DFT results

Task: estimate the transition-state theory on RPBE with r2SCAN+rVV10's prefactor result for a single Al adatom at a B step (with a triangular microfacet), with Ni in every second site of its edge, of Al(111) (remark: the same calculation in r2SCAN+rVV10 missed its lab check on barriers; the adatom is metastable, as it's lower once it enters or rearranges the surface; probably depends on the cell's size; the clean slab's structure differs between functionals; the added element's arrangement is assumed).
Answer: rate constant k(25 °C) per path for descent of the step by hopping 8.2e+09 s⁻¹, rate constant k(100 °C) per path for descent of the step by hopping 2.8e+10 s⁻¹ and rate constant k(250 °C) per path for descent of the step by hopping 1.1e+11 s⁻¹

Task: estimate the transition-state theory on RPBE with r2SCAN+rVV10's prefactor result for a single Ni adatom at an A step (with a square microfacet) of Os(0001) (remark: the same calculation in r2SCAN+rVV10 missed its lab check on barriers).
Answer: rate constant k(25 °C) per path for descent of the step by hopping 92000 s⁻¹, rate constant k(100 °C) per path for descent of the step by hopping 3.1e+06 s⁻¹, rate constant k(250 °C) per path for descent of the step by hopping 1.7e+08 s⁻¹ and rate constant k(400 °C) per path for descent of the step by hopping 1.6e+09 s⁻¹

Task: estimate the transition-state theory on PBEsol with r2SCAN+rVV10's prefactor result for an isolated In adatom at the A step of stepped Au(111) (square microfacet) (remark: the same calculation in r2SCAN+rVV10 missed its lab check on barriers; only a scale, as the barrier is under 3 kT).
Answer: rate constant k(250 °C) per path for descent of the step by hopping 5.9e+10 s⁻¹ and rate constant k(400 °C) per path for descent of the step by hopping 1.1e+11 s⁻¹

Q: What does transition-state theory on r2SCAN+rVV10 with PBEsol's prefactor give for an isolated Bi adatom at a close-packed step edge of Rh(100) (remark: this method missed its lab check on barriers; the program warned about an electronic state; the slab's magnetism may be an artefact)?
A: The rate constant k(25 °C) per path for descent of the step by hopping is 8.3e-11 s⁻¹, the rate constant k(100 °C) per path for descent of the step by hopping is 2.6e-06 s⁻¹, the rate constant k(250 °C) per path for descent of the step by hopping is 0.34 s⁻¹ and the rate constant k(400 °C) per path for descent of the step by hopping is 230 s⁻¹.